Computed values

Task: estimate the PBE0-D3(BJ)//ωB97X-D3(BJ) result for the gas-phase dissociative ionization e⁻ + EtCHO → C2H5 + HCO⁺ + 2 e⁻ (parent molecule: propanal).
Answer: thermochemical threshold energy at 0 K 11.88 eV

Task: estimate the PBE0-D3(BJ)//ωB97X-D3(BJ) result for the reaction SbH2(NH2)(g) + e⁻ → SbH(NH2)⁺(g) + H⁻(g) + e⁻ (remark: not checked against measurements).
Answer: thermochemical threshold energy at 0 K 9.30 eV

Q: What does r²SCAN-D4//ωB97X-D3(BJ) give for the gas-phase dissociative electron attachment e⁻ + MoOCl(OH) → MoO(OH)⁻ + Cl (remark: not checked against measurements)?
A: The thermochemical threshold energy at 0 K is 3.59 eV.

Task: estimate the B2GP-PLYP-D3(BJ)//ωB97X-D3(BJ) result for the gas-phase dissociative electron attachment e⁻ + Mo(EtCp)(CO)2(NO) → Mo(CO)2(NO) + EtCp⁻ (remark: not checked against measurements; the double hybrid and the other functionals disagree; spin-contaminated).
Answer: thermochemical threshold energy at 0 K 4.35 eV

Q: What does r²SCAN-D4//ωB97X-D3(BJ) give for the reaction SiH(NiPr2)(g) + e⁻ → Si(NiPr2)⁺(g) + H⁻(g) + e⁻ (remark: not checked against measurements)?
A: The thermochemical threshold energy at 0 K is 8.34 eV.

Q: What does PBE0-D3(BJ)//ωB97X-D3(BJ) give for electron-impact dissociative attachment of GeH3Cl gas forming GeH3 and Cl⁻ (remark: not checked against measurements)?
A: The thermochemical threshold energy at 0 K is 0.55 eV.

Q: What does CCSD(T)//ωB97X-D3(BJ) give for the gas-phase DEA channel BF(OH) + e⁻ → BF + OH⁻ (remark: not checked against measurements)?
A: The thermochemical threshold energy at 0 K is 2.13 eV.

Task: estimate the PBE0-D3(BJ)//ωB97X-D3(BJ) result for the gas-phase ion-pair formation e⁻ + AlCl(OSiH3) → Al(OSiH3)⁺ + Cl⁻ + e⁻ (remark: not checked against measurements).
Answer: thermochemical threshold energy at 0 K 8.37 eV

Task: estimate the CCSD(T)//ωB97X-D3(BJ) result for the gas-phase ion-pair formation e⁻ + BaI → Ba⁺ + I⁻ + e⁻ (remark: not checked against measurements; the neutral has a lower form).
Answer: thermochemical threshold energy at 0 K 5.34 eV

Task: estimate the B2GP-PLYP-D3(BJ)//ωB97X-D3(BJ) result for the gas-phase dissociative ionization e⁻ + CuCl(NMe3) → Cu(NMe3)⁺ + Cl + 2 e⁻ (remark: not checked against measurements).
Answer: thermochemical threshold energy at 0 K 10.54 eV

Task: estimate the B2GP-PLYP-D3(BJ)//ωB97X-D3(BJ) result for the gas-phase dissociative ionization e⁻ + SiH(OMe)3 → Si(OMe)3⁺ + H + 2 e⁻ (remark: not checked against measurements).
Answer: thermochemical threshold energy at 0 K 10.02 eV

Q: What does B2GP-PLYP-D3(BJ)//ωB97X-D3(BJ) give for the gas-phase ion-pair formation e⁻ + NiF(dmamp) → Ni(dmamp)⁺ + F⁻ + e⁻ (dmamp: 1-dimethylamino-2-methyl-2-propoxo) (remark: not checked against measurements)?
A: The thermochemical threshold energy at 0 K is 8.33 eV.

Task: estimate the PBE0-D3(BJ)//ωB97X-D3(BJ) result for the gas-phase ion-pair formation e⁻ + AlMe2(CH2Ph) → AlMe2⁺ + CH2Ph⁻ + e⁻ (remark: not checked against measurements).
Answer: thermochemical threshold energy at 0 K 8.27 eV

Task: estimate the r²SCAN-D4//ωB97X-D3(BJ) result for the gas-phase ion-pair formation e⁻ + ZrCl(OMe)3 → Zr(OMe)3⁺ + Cl⁻ + e⁻ (remark: not checked against measurements).
Answer: thermochemical threshold energy at 0 K 7.46 eV

Q: What does CCSD(T)//ωB97X-D3(BJ) give for the gas-phase dissociative ionization e⁻ + GeH2(SiH3) → GeH2⁺ (as loosely held pieces) + SiH3 + 2 e⁻ (remark: not checked against measurements)?
A: The thermochemical threshold energy at 0 K is 10.95 eV.

Q: What does PBE0-D3(BJ)//ωB97X-D3(BJ) give for the gas-phase electron-impact dissociative ionization e + SiF2I → SiF2⁺ + I + 2e (remark: not checked against measurements)?
A: The thermochemical threshold energy at 0 K is 12.00 eV.

Task: estimate the B2GP-PLYP-D3(BJ)//ωB97X-D3(BJ) result for the gas-phase dissociative electron attachment e⁻ + HfCl(OMe)2 → HfCl(OMe)⁻ + OCH3 (remark: not checked against measurements).
Answer: thermochemical threshold energy at 0 K 4.41 eV

Task: estimate the PBE0-D3(BJ)//ωB97X-D3(BJ) result for the gas-phase ion-pair formation e⁻ + IrMe(CO)3 → Ir(CO)3⁻ + CH3⁺ + e⁻ (remark: not checked against measurements).
Answer: thermochemical threshold energy at 0 K 10.14 eV

Task: estimate the B2GP-PLYP-D3(BJ)//ωB97X-D3(BJ) result for the gas-phase dissociative ionization e⁻ + WCp(NO) → WCp + NO⁺ + 2 e⁻ (remark: not checked against measurements; a ground state's spin is unsure; a structure keeps a stray imaginary mode).
Answer: thermochemical threshold energy at 0 K 13.02 eV

Task: estimate the B2GP-PLYP-D3(BJ)//ωB97X-D3(BJ) result for the gas-phase dissociative ionization e⁻ + SiH2(SMe) → SiH(SMe) + H⁺ + 2 e⁻ (remark: not checked against measurements).
Answer: thermochemical threshold energy at 0 K 15.80 eV

Q: What does ωB97M-V//ωB97X-D3(BJ) give for the gas-phase dissociative ionization e⁻ + MeNH2 → CH2NH2 + H⁺ + 2 e⁻ (parent molecule: methylamine)?
A: The thermochemical threshold energy at 0 K is 17.34 eV.

Task: estimate the ωB97M-V//ωB97X-D3(BJ) result for the gas-phase dissociative electron attachment e⁻ + CHF2CHF → C2HF3 + H⁻ (parent molecule: 1,2,2-trifluoroethyl radical) (remark: not checked against measurements).
Answer: thermochemical threshold energy at 0 K 1.06 eV

Q: What does ωB97M-V//ωB97X-D3(BJ) give for the gas-phase dissociative ionization e⁻ + InCl(NEt2) → In(NEt2)⁺ + Cl + 2 e⁻ (remark: not checked against measurements)?
A: The thermochemical threshold energy at 0 K is 9.22 eV.

Q: What does PBE0-D3(BJ)//ωB97X-D3(BJ) give for the gas-phase ion-pair formation e⁻ + Me2SO → CH3SO⁻ + CH3⁺ + e⁻ (parent molecule: dimethyl sulfoxide) (remark: not checked against measurements)?
A: The thermochemical threshold energy at 0 K is 11.30 eV.